Calculated properties

| compound | space group | system | experiment | theory | remark | result |
|---|---|---|---|---|---|---|
| PbSnTe2 | R-3m | - | - | PBEsol+SOC | - | mean atomic volume 32 Å³ per atom |
| Ga2AlPAs2 | P3m1 | - | - | MACE-MPA-0 (machine-learned potential) | - | lowest q = 0 optical phonon frequency ν_opt (minus sign if imaginary) 63.67 1/cm |
| ZrSi3C2Ge2 | Pm | - | - | SevenNet-l3i5 (machine-learned potential) | - | lowest q = 0 optical phonon frequency ν_opt (minus sign if imaginary) 62.34 1/cm |
| CaSnO3 | R-3 | 6 GPa | - | PBE+D3(BJ) | - | m_e* 0.39 m_e |
| plattnerite (PbO2) | - | -2% strain applied along the [001] axis | - | PW91 | - | lowest q = 0 optical phonon frequency ν_opt (minus sign if imaginary) -97.10 1/cm |
| Cs3BrI2 | P4/mmm | (001) biaxial strain, ε = +0.5% | - | LAK | - | computed E_gap 4.5 eV |
| GaAl2As3 | I-4m2 | - | - | GGA-PBEsol | - | lowest q = 0 optical phonon frequency ν_opt (minus sign if imaginary) 77.86 1/cm |
| CuAu-I-type PtMn | - | (110) biaxial strain, ε = +0.5% | unstrained PtMn (P4/mmm): ordered moment = 4.3 μB (for Mn, atomically ordered) | r2SCAN meta-GGA | not the ground state | N(E) within ~0.2 eV of E_F 0.261 states/eV per atom; avg. Fermi velocity v_F 9.311 10⁵ m/s; electron spin polarization in an energy window around E_F -8.33 %; maximum site-projected spin moment 4.020 Bohr magnetons |
| ZnTeO4 | F-43m | - | - | MS2 | doubtful | directionally averaged hole effective mass (harmonic mean) 7.587 m_e |
| CrTiNbN3 | P-3m1 | +2.4% uniaxial strain along [0001] | - | GGA-PBEsol | - | a-axis length 2.985 angstrom; cell parameter along the c axis 14.76 angstrom; calculated density 6.845 g/cm³; average nearest-neighbor distance 2.101 angstrom; minimum distance from N to its nearest neighbors 2.057 angstrom; longest N bond length in the first coordination shell 2.187 angstrom |
| ordered MgS0.875Se0.125 | P3m1 | - | - | DFT-LDA | - | m_e* 0.24 m_e |
| NaBiCl4 | - | sheet, +1% biaxial strain in its plane | - | PBEsol+D3 | - | total energy per atom referenced to zero strain 0.070 meV per atom; mean normal membrane stress (tension positive) 0.183 N/m |
| ordered Ga0.125Al0.875N | Cm | - | - | HSE06@PBE | - | computed minimum direct band gap 5.193 eV |
| 2H-WSe2 | - | 6 GPa | - | DFT-LDA | - | lowest q = 0 optical phonon frequency ν_opt (minus sign if imaginary) 39.62 1/cm |
| MoVS4 | P-6m2 | uniaxial [1-100] strain of +2%, laterally clamped | - | rev-vdW-DF2 | - | total magnetic moment per atom 0.1 Bohr magnetons per atom |
| CaTi4P6O24 | R-3 | - | - | TPSS | - | computed E_gap 3.1 eV |